When rhombohedral Cd$_{7}$Sb$_{2}$ (R-3m) is calculated with r²SCAN+rVV10, the total magnetic moment per atom is 0.00 Bohr magnetons per atom.
We ran r2SCAN on monoclinic aluminium bromide (C2/m) and found that its formation energy from the elements is -1.25 eV atom⁻¹. Experimentally, AlBr3 (P21/c) has a formation enthalpy of -1.37 eV/atom (298 K).
We ran HSE06 on orthorhombic sodium trifluoroberyllate (C222$_{1}$) and found that its calculated minimum vertical gap between the valence and conduction bands is 9.99 eV.
When NaAlI4 (I-4) is calculated with r²SCAN+rVV10, the static relative permittivity is 4.6.
When ScCo (Pm-3m) is calculated with r2SCAN, the formation energy from the elements is -0.29 eV atom⁻¹.
We ran r²SCAN+rVV10 on monoclinic NaAsS$_{2}$ (Cc) and found that its total magnetic moment per atom is 0.00 Bohr magnetons per atom.
We ran PBEsol against the same mixture on trigonal Bi$_{2}$PtTeSe$_{4}$ (P3m1) (compare: mixture) and found that its E(compound) − E(competing-phase mixture) in PBEsol is 35 meV atom⁻¹.
When rhombohedral Mg$_{2}$Pd$_{2}$Sn (R-3m) is calculated with r2SCAN, the width of the energy window where the principal components of Re ε differ in sign is 0.00 eV, the chroma in the L*a*b* color space is 3, the CIE L* is 71, the a* is 3, the b* value is -1 and the lowest principal plasma energy is 5.68 eV.